* HfCuZn intermetallic in P-62m, No. 189, (10-10)-oriented surface, 5.8 Å film: hybrid DFT (HSE06) workfunction 3.77 eV
* Y3Pd2Cu intermetallic in P-3m1, No. 164, palladium-site lithium (site 3 of 3), 1 in 12: DFT (r2SCAN) substitution energy E_sub 1.84 eV
* Cu2AgSbSe4 in I-42m, No. 121, antimony-site bismuth, 1 in 4: DFT (PBEsol) D(E) averaged from about 0.4 eV below to about 0.4 eV above EF 0.407 states/eV per atom
* strontium scandium palladium phosphide (Sr2ScPd7P3) in I-4m2, No. 119: DFT (r2SCAN) D(E) averaged from about 0.4 eV below to about 0.4 eV above EF 0.389 states/eV per atom
* GeS2 in I-42d, No. 122, germanium-site vanadium, 1 in 16: hybrid DFT (HSE06) lattice parameter a 5.719 Å, lattice constant c 9.078 Å, average distance from the dopant site to its 4 nearest neighbors 2.204 Å, volume change per atom 0.297 %
* TiNbAl2 in P4/mmm: BEEF-vdW D(E) averaged from about 0.4 eV below to about 0.4 eV above EF 0.710 states/eV per atom
* barium lanthanum titanium oxide (BaLaTi2O6) in P4/mmm, No. 123: r2SCAN+D3(BJ) D(E) averaged from about 0.4 eV below to about 0.4 eV above EF 0.268 states/eV per atom
* lanthanum oxide (LaO) in I-43m, No. 217, (001)-oriented surface, 11.1 Å film: hybrid DFT (HSE06) (remark: doubtful: it includes the strain energy of another functional's geometry) surface formation energy 0.54 J m⁻²
* calcium iron manganese carbide (Ca4FeMn2C5) in C2/m, No. 12: PBEsol+DMFT largest local d moment surviving at long times in the paramagnet 2.415 μB, highest instantaneous on-site magnetic moment of the d electrons 2.841 μB
* Ti6W3Co2Ni intermetallic in Cmmm, No. 65: DFT-LDA D(E) averaged from about 0.4 eV below to about 0.4 eV above EF 0.917 states/eV per atom
* ZrRhPdAu intermetallic in Pmmm, No. 47, neutral vacant gold site, 32-atom cell: DFT (PBEsol) (remark: doubtful: the average over energy may be far from the value at the Fermi level itself, and can even change the other way) D(E) averaged from about 0.4 eV below to about 0.4 eV above EF 0.142 states/eV per atom
* vanadium tungsten nitride (VW5N6) in P-6m2, No. 187, neutral vacant nitrogen site (site 1 of 3), 48-atom cell, from the pure elements: hybrid DFT (HSE06) (remark: doubtful: it includes the strain energy of another functional's geometry) formation energy -0.78 eV
* Al2BP3 in Imm2, (100) surface, 7.2 Å film: DFT (PBEsol) IP 5.56 eV
* Pt3Al in Pm-3m, Na substituting for Al, 1 in 8: DFT (r2SCAN) lattice parameter a 3.896 Å, average distance from the dopant site to its 12 nearest neighbors 2.801 Å, volume change per atom 0.558 %
* Fe5Al3 intermetallic in Cmmm, No. 65: PBEsol+DMFT largest local d moment surviving at long times in the paramagnet 2.068 μB, highest instantaneous on-site magnetic moment of the d electrons 2.443 μB
* Ta2PdSe6 in C2/m, neutral Pd-on-Se antisite (site 3 of 3), 27-atom cell, from the pure elements: DFT-LDA (remark: doubtful: it includes the strain energy of another functional's geometry) formation energy 1.80 eV
* SrO3 in Aea2, (100) surface, 11.7 Å film: r2SCAN+SOC conduction band minimum below the vacuum level 1.44 eV
* MnCo2Ni12 in C2/m: DFT (r2SCAN) E_form -0.02 eV/atom
* Ca3SrGe2S8 in C2, No. 5: DFT (PBEsol) average volume per atom 25.1 Å^3/atom
* beta-MgMoO4 in C2/m, Mn substituting for Mo (site 2 of 2), 1 in 4: DD-r2SCANH calculated HOMO-LUMO gap 3.656 eV, total magnetic moment per cell 1 μB, max. atomic spin moment ms 1.360 μB
* (100) β-GaAgO2 surface, 13.6 Å film: hybrid DFT (HSE06) surface formation energy 0.87 J m⁻²
* AgIn2AsSe2 in I-4m2, (100) surface, 10.7 Å film: DFT (r2SCAN) average nearest-neighbour interatomic distance 2.600 Å, film thickness t from the outermost nuclear positions 9.380 Å, minimum distance between any two atoms 2.511 Å
* indium tin telluride (In4SnTe5) in I4/mmm, No. 139, (100)-oriented surface, 4.4 Å film: DFT (r2SCAN) calculated direct band gap 0.966 eV
* Pt2Ag3 intermetallic in R-3m, No. 166, (10-11)-oriented surface, 9.6 Å film: HSE12s (remark: doubtful: it includes the strain energy of another functional's geometry) surface formation energy 1.26 J m⁻²
* SnSi3O8 in P3m1, No. 156: DFT (r2SCAN) (remark: doubtful: two programs disagree under PBEsol) SiO2–SnO2 mixing energy (P63/mmc endmembers as reference) 62.24 meV/atom
* Mg5Cu4Zn intermetallic in P4/mmm, No. 123, (101)-oriented surface, 9.2 Å film: optPBE-vdW (remark: doubtful: it includes the strain energy of another functional's geometry) surface formation energy 1.12 J m⁻²
* Sc3Rh2In4 intermetallic in P-6, No. 174, indium-site gallium (12-fold site), 1 in 12: optB88-vdW D(E) averaged from about 0.4 eV below to about 0.4 eV above EF 0.561 states/eV per atom
* Ag2SiS3 in P21/c, No. 14: vdW-DF2 calculated largest gap near EF 1.319 eV, calculated HOMO-LUMO gap 1.319 eV
* Zr3ScCo8Al4 in Pm-3m: DFT (PBEsol) average volume per atom 13.4 Å^3/atom
* (010) Sc3TeSe surface in P21/m, No. 11, 3.9 Å film: DFT (PBEsol) D(E) averaged from about 0.2 eV below to about 0.2 eV above EF 1.161 states/eV per atom
* TiCo3 intermetallic in P63/mmc, No. 194, (0001)-oriented surface, 18.5 Å film: DFT (r2SCAN) (remark: doubtful) workfunction 4.84 eV
* Fe2Co3Ga intermetallic in P-3m1, No. 164, (10-10)-oriented surface, 6.9 Å film: r2SCAN+rVV10 (remark: doubtful) electron spin polarization in an energy window around EF -2.40 %